| crystal | system | theory | remark | d_Re–N (3 nearest N) [Å] | Re–N stretching force constant for the 3 nearest N neighbors [eV/Å²] | 4th shortest Re–N interatomic distance [Å] | Re–N stretching force constant for the 4th nearest N atom [eV/Å²] |
|---|---|---|---|---|---|---|---|
| GaN | substitutional Re on the Ga site, charge +2, 2 unpaired electrons | DFT (PBEsol) | from a small supercell, whose images affect the defect strongly | 1.92 | 16.3 | 1.95 | 15.1 |